Computed values

## monoclinic NbOClBr2 (C2, monoclinic), uniaxial [100] strain of -2.4%
r²SCAN+D3(BJ)-ATM results
volume: 25.0 Å³/atom

## cubic La2ZnSi (Fm-3m, cubic)
HSE06 results
D(E) averaged from about 0.2 eV below to about 0.2 eV above E_F: 0.470 states/eV per atom
Fermi-surface average of v_F: 5.239 10⁵ m/s

## tetragonal FrGaO2 (I-42d, tetragonal), ε_biax = -2.4% in the (001) plane
HSE12 results
calculated minimum direct band gap: 5.107 eV

## monoclinic Li2YScSeS3 (Pm, monoclinic)
PBEsol results
volume: 19.1 Å³/atom

## trigonal VSnTaS6 (P3m1, trigonal)
r²SCAN+rVV10 results
total magnetic moment per atom: 0.12 μ_B/atom

## Mg3Ru2Ag (P4/mmm)
BEEF-vdW results
E_f: 0.02 eV/atom

## Te (Pm-3m), at 3 GPa
HSE06 results
D(E) averaged from about 0.2 eV below to about 0.2 eV above E_F: 0.479 states/eV per atom
Fermi-surface average of v_F: 17.85 10⁵ m/s

## tetragonal Ca4BiS2Br (I4/mmm, tetragonal)
rVV10 results
calculated energy gap: 1.06 eV

## rhombohedral Sc2GeSe (R-3m, rhombohedral), [0001]–[1-100] shear strain: +1.12%
WC results
D(E) averaged from about 0.2 eV below to about 0.2 eV above E_F: 0.222 states/eV per atom
Fermi-surface average of v_F: 5.169 10⁵ m/s

## monoclinic AlIn2GaTe2SeS (Cm, monoclinic)
PET-OMat-S+D3(BJ) (machine-learned potential) results
volume: 29.9 Å³/atom

## Ba2LaRuO6 (R-3)
PBEsol results
remark: not the ground state; doubtful: two programs disagree under PBEsol
min. optical phonon freq. at Γ (imag. as negative): 41.72 cm⁻¹

## hexagonal SrPdO3 (P6322, hexagonal)
PBEsol+DMFT results
largest local d moment surviving at long times in the paramagnet: 0.038 Bohr magnetons
largest equal-time local magnetic moment of any d shell: 1.110 Bohr magnetons

## cubic Nb2MnRu (Fm-3m, cubic)
HSE06 results
remark: doubtful
D(E) averaged from about 0.2 eV below to about 0.2 eV above E_F: 0.437 states/eV per atom

## rhombohedral Ca2Ag3Au (R-3m, rhombohedral)
PET-OMat-S (machine-learned potential) results
bulk modulus B: 53 GPa

## hexagonal AuCuSc2O4 (P-6m2, hexagonal), P = 4 GPa
HSE06 results
volume: 12.9 Å³/atom

## orthorhombic Ca2Co4B4ON (Cmmm, orthorhombic)
LDA results
D(E) averaged from about 0.4 eV below to about 0.4 eV above E_F: 0.543 states/eV per atom